Computed values

[LDA] PbSiGe₆ (I4̄) (remark: without LO-TO splitting): highest zone-center phonon frequency = 368 cm⁻¹